Simulation summary

[r2SCAN+rVV10] clean α-Al₂O₃(0001) slab, surface Al atom (bonded to 3 O, and to O of the adsorbate; 0.3 Å above the adsorbate-free surface's top heavy atom) beside intact adsorbed WOCl4, coverage 0.73 per nm² (remark: partly dissociated, with a bond stretched by over 18%; at best metastable, as a reacted form is lower; a bond of the surface opens): minimum Al–O bond length = 1.72 angstrom, maximum bond distance r_max(Al–O) = 1.73 angstrom, surface–adsorbate Al–O bond length = 1.91 angstrom